Calculated properties

PBE predicts that Pt substituting for Pd (site 2 of 3) in SrZrPd4Ga4 (space group Cmm2) (1 in 12) has a density of states within about 0.4 eV of the Fermi level of 0.593 states/eV per atom.
r2SCAN predicts that As2Cu4Sr (space group R-3m) has a density of states within about 0.4 eV of the Fermi level of 0.200 states/eV per atom.
PBEsol predicts that a neutral Co-on-Nb antisite defect (Co_Nb) in ordered Ta0.5Nb0.5Co2 (space group F-43m) (cell size N_atoms = 24) has a density of states within about 0.4 eV of the Fermi level of 1.425 states/eV per atom, a spin polarisation near the Fermi level of -18.45 % and a largest spin moment on one atom of 1.263 μB.
PBEsol predicts that C3Mo2W (space group P-6m2) has a density of states within about 0.4 eV of the Fermi level of 0.203 states/eV per atom.
rev-vdW-DF2 predicts that a neutral Mo vacancy defect (Vac_Mo) in MoNb (space group Cmmm) (cell size N_atoms = 32) has a density of states within about 0.4 eV of the Fermi level of 0.797 states/eV per atom.
PBE+D3(BJ) gives S8W3Zr (space group P-6m2) a density of states within about 0.4 eV of the Fermi level of 0.126 states/eV per atom.
PBE+U predicts that neutral F at an interstitial site (F_i) in gray tin (Sn) (cell size N_atoms = 32) has a density of states within about 0.4 eV of the Fermi level of 0.137 states/eV per atom.
optB88-vdW predicts that ordered W0.5Mo0.5STe (space group Pm) has a density of states within about 0.4 eV of the Fermi level of 0.304 states/eV per atom.
r2SCAN+rVV10 predicts that Al3As8B5 (space group Cm) has a density of states within about 0.4 eV of the Fermi level of 0.067 states/eV per atom.
RPBE gives Bi substituting for Nb (next to 6 N) in Ta2Nb2CN3 (space group P3m1) (25% Bi) a density of states within about 0.4 eV of the Fermi level of 0.425 states/eV per atom.
PBE gives Pt3Sc2Si2 (space group Pbam) a density of states within about 0.4 eV of the Fermi level of 0.221 states/eV per atom.
r2SCAN predicts that a neutral Ga vacancy defect (Vac_Ga) (4-fold site) in Al2Ga2N3P (space group P3m1) (cell size N_atoms = 32) (remark: doubtful) has a density of states within about 0.4 eV of the Fermi level of 0.208 states/eV per atom.
r2SCAN predicts that a neutral Ti vacancy defect (Vac_Ti) (11-fold site) in NiPdSi4Ti2 (space group Pm) (cell size N_atoms = 32) has a density of states within about 0.4 eV of the Fermi level of 0.386 states/eV per atom.
PBEsol gives Al2Au3GaTe6 (space group Cm) a density of states within about 0.4 eV of the Fermi level of 0.265 states/eV per atom and an energy of mixing from AuGaTe2 and AuAlTe2 in the R3m structure of -2.092 meV/atom.
r2SCAN+rVV10 predicts that a neutral F vacancy defect (Vac_F) in CoF6Ti (space group Fm-3m) (cell size N_atoms = 32) (remark: not the ground state) has a density of states within about 0.4 eV of the Fermi level of 0.364 states/eV per atom, a spin polarisation near the Fermi level of -62.26 %, a net spin moment of the cell of 11 μB and a largest spin moment on one atom of 2.539 μB.
LDA predicts that a neutral Hf interstitial (Hf_i) in ordered HfS0.5SeTe0.5 (space group P3m1) (cell size N_atoms = 24) has a density of states within about 0.4 eV of the Fermi level of 0.335 states/eV per atom.
PBE predicts that Cd2PbS5Sn2 (space group I4/mmm) has a density of states within about 0.4 eV of the Fermi level of 0.059 states/eV per atom.
r2SCAN predicts that AlCuRh2 (space group Pmm2) has a density of states within about 0.4 eV of the Fermi level of 0.811 states/eV per atom.
PBEsol predicts that a Ta substitutional on Ti (Ta_Ti) in ordered Hf0.25Zr0.25Ti0.5Si2 (space group Cm) (12.5% Ta doping) has a density of states within about 0.4 eV of the Fermi level of 0.315 states/eV per atom.
PBEsol gives an Al substitutional on Si (Al_Si) in GeSiTa (space group P3212) (11.1% Al doping) a density of states within about 0.4 eV of the Fermi level of 0.305 states/eV per atom.
PBEsol gives Ta substituting for Ti (site 2 of 2) in Ti3VSi8 (space group C222) (1 in 6) a density of states within about 0.4 eV of the Fermi level of 0.312 states/eV per atom.
LDA predicts that Al5CuW2 (space group Cmmm) (at a (110) biaxial strain of +1.6%) has a density of states within about 0.4 eV of the Fermi level of 0.192 states/eV per atom.
PBE predicts that Al6Pt6W (space group Cm) has a density of states within about 0.4 eV of the Fermi level of 0.401 states/eV per atom.
r2SCAN+rVV10 gives a Sn substitutional on Al (Sn_Al) (site 7 of 7) in Al13Os4 (space group P-1) (1 of 26 replaced) a density of states within about 0.4 eV of the Fermi level of 0.207 states/eV per atom.
LDA predicts that a Pb substitutional on Sb (Pb_Sb) in Bi2SbSe3 (space group P-3m1) (1 of 4 replaced) has a density of states within about 0.4 eV of the Fermi level of 0.527 states/eV per atom.
PBE gives a neutral Si vacancy defect (Vac_Si) in AlSi2Y2 (space group C2/m) (cell size N_atoms = 35) a density of states within about 0.4 eV of the Fermi level of 0.458 states/eV per atom.
r2SCAN gives a Cd substitutional on Pd (Cd_Pd) (4-fold site) in Pd2Si (space group Pnma) (1 of 16 replaced) a density of states within about 0.4 eV of the Fermi level of 0.227 states/eV per atom.
PBE gives a neutral In-on-As antisite defect (In_As) (next to 3 Ga and 1 In) in As2Ga2InSb (space group P3m1) (cell size N_atoms = 24) a density of states within about 0.4 eV of the Fermi level of 0.223 states/eV per atom.
r2SCAN gives neutral F at an interstitial site (F_i) in S2Se2TaW (space group P3m1) (cell size N_atoms = 24) (remark: doubtful) a density of states within about 0.4 eV of the Fermi level of 0.318 states/eV per atom.
RPBE predicts that a P substitutional on C (P_C) (next to 1 Nb and 3 Si) in C3NbSi2 (space group P3m1) (1 of 12 replaced) has a density of states within about 0.4 eV of the Fermi level of 0.317 states/eV per atom.
PBEsol gives a neutral C vacancy defect (Vac_C) in rock-salt CTa (space group Fm-3m) (cell size N_atoms = 32) a density of states within about 0.4 eV of the Fermi level of 0.324 states/eV per atom.
PBE predicts that I substituting for S in TaSnS2 (space group P63/mmc) (1 in 16) (remark: doubtful) has a density of states within about 0.4 eV of the Fermi level of 0.280 states/eV per atom.